Sc₂Y₃AlN₆ (scandium yttrium aluminum nitride) (No. 65) by GGA-PBEsol (remark: doubtful: the gap is so narrow that the bands may be crossed or inverted) → calculated band gap 0.1 eV
GaY₂Ag intermetallic (No. 225) by AM05 → energy of formation -0.5 eV per atom